DFT results

crystal & system & functional & remark & Bader atomic charge of Ru [e] & sum of the Bader charges of the ligands [e] & distance the Ru atom is displaced outwards [Å] & minimum Ru-surface bond length [Å] & number of surface bonds retained by the Ru atom \\
\hline
Ru(0001) slab with an adatom & added Ru atom (originally bonded to 3 Ru) carrying 3 HCOO, 1.57 nm² cell & r2SCAN+rVV10 & a state may be metastable; its electronic state is in doubt & 0.67 & -1.89 & -0.05 & 2.38 & 3 \\